DFT results

r²SCAN+rVV10 with HSE06 band edges gives rhombohedral Sb2Te2Se(0001) on cubic PbSe(100), fit 2 a valence offset (film less substrate) of -0.279 eV and a conduction offset (film less substrate) of -0.383 eV.
r²SCAN+rVV10 with HSE06 band edges gives the KCl(110) (rock salt structure)–Fe(110) interface an electron barrier of 2.12 eV.
r²SCAN+rVV10 gives the Ca-terminated CaZrO3(010) (orthorhombic perovskite structure)–Os(0001) interface a spacing of 2.37 Å.
r²SCAN+rVV10 gives orthorhombic Si2CN4(100) on top of cubic RbI(100) a work of separation of 0.272 J/m², a shortest distance across of 2.58 Å and an interface dipole of 0.235 eV.
r²SCAN+rVV10 gives Lu3BC3 [Cmcm] a volume of 13.7 Å³ per atom.
r²SCAN+rVV10 predicts that orthorhombic CdP2(100) on top of tetragonal Bi2O2Se(112) has a work of separation of 0.804 J/m², a shortest distance across of 2.37 Å and an interface dipole of 0.318 eV.
r²SCAN+rVV10 predicts that tetragonal CuInS2(101) on top of trigonal CaMg2As2(10-11) has a work of separation of 0.617 J/m², a shortest distance across of 2.28 Å and an interface dipole of 1.05 eV.
r²SCAN+rVV10 predicts that hexagonal Ti3Al(0001) on top of cubic Si(111) has a shortest distance across of 2.46 Å and an interface dipole of -0.294 eV.
r²SCAN+rVV10 gives Fm-3m Al(111) on P42/mnm MoO2(101) a work of separation of 2.12 J/m² and a shortest distance across of 1.83 Å.
r²SCAN+rVV10 with HSE06 band edges predicts that monolayer ZrS2 on ZrSiTe (remark: this method failed a lab check: a barrier's change between two contacts, against spectra) has an electron barrier of 0.282 eV and a hole barrier of 1.70 eV.
r²SCAN+rVV10 gives orthorhombic ZrSi2(021) on top of hexagonal Mg(10-11) a work of separation of 1.89 J/m², a shortest distance across of 2.59 Å and a contact potential of 0.998 eV.
r²SCAN+rVV10 predicts that the ZnTiO3(0001) (ilmenite structure)–Ni(111) interface (remark: this method failed a lab check: a work of adhesion's change between two substrates) has a work of separation of 1.25 J/m², a work of adhesion (at most twice the metal's surface energy) of 1.25 J/m² and a contact angle of 120 degrees.
r²SCAN+rVV10 gives P6/mmm ZrB2(10-11) on P6322 Ni3N(0001) a work of separation of 4.56 J/m², a shortest distance across of 2.07 Å and a contact potential of -1.14 eV.
r²SCAN+rVV10 predicts that cubic TiW(111) [bcc (111)] on top of monoclinic CaGa4O7(20-1) has a shortest distance across of 1.95 Å and an interface dipole of 0.0808 eV.
r2SCAN predicts that tetragonal YCu6Ge2 [P4/mmm] has a volume of 14.4 Å³ per atom.
r²SCAN with HSE06 band edges gives the Cu/BP(001) interface (remark: this method failed a lab check: a barrier's change between two contacts on one III–V crystal; this method failed a lab check: a barrier's change between two nitrides or other such compounds on Si or Ge) an electron barrier of 1.17 eV and a hole barrier of 0.780 eV.